Calculations on a neutral Co vacancy (next to 6 Co, 1 Ge and 6 Si) in Co4GeSi3 in R3 (32-atom cell) with optB86b-vdW yield a calculated gap between the highest occupied and lowest unoccupied levels of 0.000 eV.
Calculations on a Si atom occupying an As lattice site (site 1 of 2) in Ga3As2Sb in P3m1, #156 (1 in every 8 substituted) with PBE yield a calculated gap between the highest occupied and lowest unoccupied levels of 0.000 eV.
Calculations on a neutral Sn monovacancy in K2SnO3 in Pnma, #62 (24-atom host supercell) with HSE06 yield a calculated gap between the highest occupied and lowest unoccupied levels of 1.050 eV, a total spin magnetic moment of the cell of 2 μ_B and a maximum site-projected spin moment of 0.457 μ_B.
Calculations on a neutral H interstitial in CdO in F-43m (32-atom cell) with LDA yield a calculated gap between the highest occupied and lowest unoccupied levels of 0.000 eV.
Calculations on a S atom occupying a Se lattice site (next to 3 Cd and 1 Hg) in CdHgSe2 in P3m1, #156 (1 in every 18 substituted) with PBE+D4 yield a calculated gap between the highest occupied and lowest unoccupied levels of 0.000 eV.
Calculations on a Ti atom occupying an In lattice site (site 2 of 3) in InAlAs2 in P1, #1 (1 in every 6 substituted) with r²SCAN (remark: doubtful) yield a calculated gap between the highest occupied and lowest unoccupied levels of 0.131 eV.
Calculations on a neutral native N interstitial in phenacite-type Ge3N4 (28-atom host supercell) with BLYP+D3 yield a calculated gap between the highest occupied and lowest unoccupied levels of 0.558 eV.
Calculations on Br substituting for S (site 1 of 3) in In2S2Se in C2 (25% Br) with RPBE yield a calculated gap between the highest occupied and lowest unoccupied levels of 0.000 eV.
With HSEsol, we obtain for Ca2AsH in P4/mmm, #123 a calculated gap between the highest occupied and lowest unoccupied levels of 0.117 eV.
With PBE+D3(BJ), we obtain for a neutral S monovacancy (site 1 of 4) in WMoS2Se2 in P3m1, #156 (36-atom host supercell) a calculated gap between the highest occupied and lowest unoccupied levels of 0.000 eV.
With LDA, we obtain for a Zn atom occupying a Cd lattice site (site 1 of 5) in Cd5SeTe4 in Cm, #8 (1 in every 15 substituted) a calculated gap between the highest occupied and lowest unoccupied levels of 0.168 eV.
With WC, we obtain for a Hg atom occupying a Cu lattice site in chalcopyrite CuGaSe2 (1 in every 8 substituted) a calculated gap between the highest occupied and lowest unoccupied levels of 0.000 eV.
With PBEsol, we obtain for the neutral H interstitial in HgSe in I-4m2, #119 (biaxial ε∥ = -0.75% on (001), 32 atoms/cell) a calculated gap between the highest occupied and lowest unoccupied levels of 0.000 eV.
Calculations on a Nb atom occupying a Mo lattice site in beta-MoSi2 in P6_222, #180 (1 in every 9 substituted) with revTPSS yield a calculated gap between the highest occupied and lowest unoccupied levels of 0.000 eV.
Calculations on a neutral Ga vacancy in In3GaAs4 in Amm2 (32-atom cell) with PBEsol yield a calculated gap between the highest occupied and lowest unoccupied levels of 0.000 eV.
With PBEsol, we obtain for a neutral In-on-Ga antisite defect (site 3 of 3) in In2Ga3As5 in Cm, #8 (40-atom host supercell) a calculated gap between the highest occupied and lowest unoccupied levels of 0.000 eV.
With HSEsol, we obtain for N substituting for O (next to 1 Si and 2 Ti) in TiSiO4 in Cmmm (1 in 16) a calculated gap between the highest occupied and lowest unoccupied levels of 1.650 eV, a total spin magnetic moment of the cell of 1 μ_B and a maximum site-projected spin moment of 0.529 μ_B.
Calculations on Cd3SSeTe in P3m1, #156 with PBE+D3 yield a calculated gap between the highest occupied and lowest unoccupied levels of 0.000 eV.
With r2SCAN+rVV10, we obtain for an I atom occupying a S lattice site (site 2 of 3) in wittichenite (Cu3BiS3) (1 in every 12 substituted) a calculated gap between the highest occupied and lowest unoccupied levels of 0.000 eV.
With rev-vdW-DF2, we obtain for a neutral Se monovacancy (site 2 of 2) in Mo2S2TeSe in P3m1, #156 (36-atom host supercell) a calculated gap between the highest occupied and lowest unoccupied levels of 0.000 eV.
Calculations on a Bi atom occupying a Se lattice site (site 2 of 2) in Cd5S3Se2 in Cm, #8 (doped with 25% bismuth) with PBE yield a calculated gap between the highest occupied and lowest unoccupied levels of 0.000 eV.
Calculations on a Zn atom occupying an In lattice site (next to 1 As, 1 P and 2 Sb) in AlIn3P2AsSb in Pm, #6 (doped with 16.7% zinc) with LDA yield a calculated gap between the highest occupied and lowest unoccupied levels of 0.000 eV.
With HSE03, we obtain for a neutral Ge-on-Ti antisite (site 2 of 2) in GeTi2VO8 in Cmm2 (24-atom cell) a calculated gap between the highest occupied and lowest unoccupied levels of 2.325 eV, a total spin magnetic moment of the cell of 2 μ_B and a maximum site-projected spin moment of 0.976 μ_B.
Calculations on a neutral native Ge interstitial in Ge5Si3 in R3m, #160 (32-atom host supercell) with r²SCAN yield a calculated gap between the highest occupied and lowest unoccupied levels of 0.000 eV.